compound & case & functional & remark & ¹⁷O isotropic hyperfine coupling constant [MHz] & oxygen-17 principal hyperfine parameter A of smallest magnitude [MHz] & intermediate-magnitude ¹⁷O A-tensor principal component [MHz] & largest-magnitude principal component of the oxygen-17 hyperfine interaction [MHz] \\
\hline
amorphous InGaZnO$_{4}$ (a-InGaZnO$_{4}$) & O atom (neighbours Zn at 2.09 Å (which has 4 O), In at 2.10 Å (4 O), In at 2.29 Å (6 O), In at 2.34 Å (6 O); H at 2.17 Å; 2.17 Å from the defect) at interstitial H (charge 0; as H on metal; nearest metals Zn at 1.7 Å, In at 2.1 Å, In at 2.7 Å, In at 3.1 Å and Ga at 3.3 Å) & HSE06 on r²SCAN geometries & a learned potential made the glass; the structure isn't a minimum in HSE06; this form is never the stable one in HSE06 & -54.0 & -20.0 & -21.0 & -122 \\
amorphous In-Ga-O with In:Ga = 3:1 & O atom (neighbours Ga at 1.84 Å (which has 4 O), In at 2.17 Å (5 O), In at 2.25 Å (5 O), In at 2.42 Å (5 O); 3.09 Å from the defect) at an O vacancy (charge +1; the missing O was bonded to 4 In; nearest metals In at 2.0 Å, In at 2.2 Å, In at 2.3 Å, In at 3.0 Å and Ga at 3.2 Å) & HSE06 on r²SCAN geometries & not checked against measurements; a learned potential made the glass; it may ionize in a larger cell; this form is never the stable one in HSE06 & -89.0 & -79.0 & -79.0 & -109 \\
amorphous oxide with a metal composition of In:Ga:Zn = 5:1:6 & O atom (neighbours Ga at 1.94 Å (which has 4 O), Zn at 1.99 Å (4 O), Zn at 2.00 Å (4 O), Zn at 2.10 Å (4 O); 2.54 Å from the defect) at interstitial H (charge 0; as H on metal; nearest metals Ga at 1.8 Å, Zn at 2.6 Å, Zn at 2.7 Å, Ga at 2.7 Å and In at 3.1 Å) & HSE06 on r²SCAN geometries & a learned potential made the glass; this form is never the stable one in HSE06 & -30.9 & -20.0 & -20.0 & -52.7 \\
amorphous oxide with a metal composition of In:Ga:Zn = 3:2:1 & O atom (neighbours Ga at 1.88 Å (which has 4 O), Ga at 1.91 Å (4 O), In at 2.13 Å (4 O); 3.24 Å from the defect) at an O vacancy (charge +1; the missing O was bonded to 3 In and 1 Ga; nearest metals In at 1.6 Å, Ga at 2.0 Å, In at 2.5 Å, In at 2.7 Å and Zn at 3.3 Å) & HSE06 on r²SCAN geometries & not checked against measurements; a learned potential made the glass; it may ionize in a larger cell; this form is never the stable one in HSE06 & -60.9 & -56.9 & -57.3 & -68.5 \\
amorphous Ga-Zn-O with Ga:Zn = 5:1 & O atom (neighbours Ga at 1.87 Å (which has 4 O), Ga at 1.88 Å (3 O), Zn at 2.08 Å (4 O), Zn at 2.23 Å (5 O); 3.48 Å from the defect) at an O vacancy holding one H (charge 0; as H on metal; the missing O was bonded to 3 Ga; nearest metals Ga at 1.7 Å, Ga at 2.2 Å, Ga at 2.4 Å, Ga at 3.1 Å and Zn at 3.5 Å) & LAK on r²SCAN geometries & not checked against measurements; a learned potential made the glass; this form is never the stable one in HSE06 & -97.0 & -86.0 & -87.0 & -119 \\
amorphous oxide with a metal composition of In:Ga:Zn = 4:1:1 & O atom (neighbours In at 2.11 Å (which has 4 O), In at 2.11 Å (5 O), In at 2.24 Å (5 O); 2.19 Å from the defect) at an O vacancy holding one H (charge 0; as H on metal; the missing O was bonded to 2 In, 1 Ga and 1 Zn; nearest metals Zn at 1.9 Å, In at 1.9 Å, Zn at 2.7 Å, In at 2.7 Å and In at 3.5 Å) & LAK on r²SCAN geometries & not checked against measurements; a learned potential made the glass; it may ionize in a larger cell; this form is never the stable one in HSE06 & -60.0 & -42.8 & -43.4 & -93.9 \\
amorphous In-Ga-Zn oxide (In:Ga:Zn = 1:2:1) & O atom (neighbours Ga at 1.85 Å (which has 4 O), Zn at 1.93 Å (4 O), Zn at 1.98 Å (5 O); 2.59 Å from the defect) at interstitial H (charge 0; as H on metal; nearest metals Zn at 1.7 Å, Ga at 2.3 Å, Ga at 2.6 Å, Ga at 2.9 Å and Ga at 3.0 Å) & DFT (r2SCAN) & a learned potential made the glass; this form is never the stable one in HSE06 & -17.5 & -2.2 & -2.5 & -47.7 \\
amorphous oxide with a metal composition of In:Ga:Zn = 2:3:1 & O atom (neighbours In at 2.06 Å (which has 6 O), In at 2.09 Å (4 O), In at 2.12 Å (6 O); 3.33 Å from the defect) at an O vacancy holding one H (charge 0; as H on metal; the missing O was bonded to 2 In and 2 Ga; nearest metals In at 1.7 Å, Zn at 1.8 Å, Ga at 2.2 Å, Ga at 3.2 Å and Ga at 3.6 Å) & HSE06 on r²SCAN geometries & not checked against measurements; a learned potential made the glass; it may ionize in a larger cell; this form is never the stable one in HSE06 & -58.5 & -47.8 & -47.9 & -79.6 \\
amorphous Ga-Zn-O with Ga:Zn = 1:1 & O atom (neighbours Ga at 1.90 Å (which has 4 O), Ga at 1.91 Å (4 O), Ga at 1.94 Å (3 O); 5.8 Å from the defect) at an O vacancy holding one H (charge 0; as H on metal; the missing O was bonded to 1 Ga and 3 Zn; nearest metals Zn at 2.0 Å, Zn at 2.0 Å, Ga at 2.0 Å, Zn at 2.1 Å and Zn at 3.6 Å) & DFT (r2SCAN) & not checked against measurements; a learned potential made the glass; this form is never the stable one in HSE06 & -75.2 & -67.5 & -67.6 & -90.7 \\
amorphous Ga2O3 & O atom (neighbours Ga at 1.85 Å (which has 4 O), Ga at 1.87 Å (4 O), Ga at 1.98 Å (3 O); 2.47 Å from the defect) at an O vacancy (charge +1; the missing O was bonded to 3 Ga; nearest metals Ga at 1.6 Å, Ga at 2.8 Å, Ga at 2.9 Å, Ga at 3.2 Å and Ga at 3.3 Å) & DFT (r2SCAN) & not checked against measurements; a learned potential made the glass; this form is never the stable one in HSE06 & -139 & -127 & -127 & -163 \\
amorphous Ga-Zn-O with Ga:Zn = 1:5 & O atom (neighbours Zn at 1.91 Å (which has 3 O), Zn at 1.98 Å (4 O), Zn at 1.99 Å (4 O), Zn at 2.05 Å (4 O); 2.8 Å from the defect) at an O vacancy (charge +1; the missing O was bonded to 1 Ga and 2 Zn; nearest metals Ga at 1.7 Å, Zn at 1.9 Å, Zn at 2.0 Å, Ga at 3.1 Å and Zn at 3.2 Å) & LAK on r²SCAN geometries & not checked against measurements; a learned potential made the glass; this form is never the stable one in HSE06 & -34.4 & -23.4 & -23.6 & -56.2 \\
amorphous oxide with a metal composition of In:Ga:Zn = 3:1:2 & O atom (neighbours Zn at 2.02 Å (which has 5 O), Zn at 2.06 Å (5 O), In at 2.11 Å (4 O), In at 2.16 Å (6 O); 2.62 Å from the defect) at interstitial H (charge 0; as H on metal; nearest metals Zn at 1.9 Å, In at 2.0 Å, Ga at 2.6 Å, In at 2.9 Å and Zn at 3.0 Å) & DFT (r2SCAN) & a learned potential made the glass; the structure isn't a minimum in HSE06; this form is never the stable one in HSE06 & -17.3 & 3.6 & 4.2 & -59.8 \\
amorphous In-Zn-O with In:Zn = 1:5 & O atom (neighbours Zn at 1.97 Å (which has 4 O), Zn at 1.97 Å (4 O), Zn at 1.98 Å (4 O), Zn at 2.02 Å (4 O); 2.38 Å from the defect) at interstitial H (charge 0; as H on metal; nearest metals Zn at 1.7 Å, Zn at 1.7 Å, Zn at 2.6 Å, Zn at 2.8 Å and Zn at 2.9 Å) & HSE06 on r²SCAN geometries & a learned potential made the glass; this form is never the stable one in HSE06 & -45.5 & -23.7 & -23.9 & -88.9 \\
amorphous oxide with a metal composition of In:Ga:Zn = 3:1:1 & O atom (neighbours Ga at 1.83 Å (which has 3 O), Zn at 2.03 Å (5 O), In at 2.20 Å (6 O), In at 2.64 Å (6 O); 2.82 Å from the defect) at an O vacancy (charge +1; the missing O was bonded to 2 In, 1 Ga and 1 Zn; nearest metals Ga at 1.9 Å, In at 2.4 Å, In at 2.5 Å, Zn at 2.5 Å and In at 3.6 Å) & LAK on r²SCAN geometries & not checked against measurements; a learned potential made the glass; it may ionize in a larger cell; this form is never the stable one in HSE06 & -51.2 & -43.3 & -43.6 & -66.8 \\
amorphous oxide with a metal composition of In:Ga:Zn = 4:2:3 & O atom (neighbours In at 2.12 Å (which has 6 O), In at 2.15 Å (4 O), In at 2.16 Å (5 O), In at 2.27 Å (6 O); 2.86 Å from the defect) at an O vacancy (charge +1; the missing O was bonded to 2 In and 1 Zn; nearest metals In at 2.0 Å, Zn at 2.1 Å, In at 2.2 Å, Ga at 3.5 Å and In at 3.5 Å) & HSE06 on r²SCAN geometries & not checked against measurements; a learned potential made the glass; it may ionize in a larger cell; this form is never the stable one in HSE06 & -61.0 & -54.3 & -54.4 & -74.3 \\
amorphous In-Zn oxide (In:Zn = 2:1) & O atom (neighbours Zn at 2.02 Å (which has 4 O), In at 2.09 Å (6 O), Zn at 2.09 Å (5 O), In at 2.16 Å (5 O); 2.66 Å from the defect) at interstitial H (charge 0; as H on metal; nearest metals Zn at 1.7 Å, In at 2.1 Å, Zn at 3.0 Å, Zn at 3.3 Å and In at 3.4 Å) & HSE06 on r²SCAN geometries & a learned potential made the glass; the structure isn't a minimum in HSE06; this form is never the stable one in HSE06 & -13.4 & -0.1 & 0.2 & -40.4 \\